First-principles data

Q: What does HSE06 on r2SCAN+rVV10 geometries give for Er-doped antipolar orthorhombic Pbca Hf0.5Zr0.5O2 with 6.25% Er on the cation sites and 1.56% charge-compensating O vacancies on the O sites (stress-free, one quasi-random Hf15Zr15Er2O63 cell) (remark: not checked against measurements; 4f levels left out)?
A: The highest occupied level relative to that of the polar Pca2_1 phase, aligned at the anions is -0.10 eV and the CBM position referenced to the CBM of the polar Pca21 phase, using anion alignment is 0.04 eV.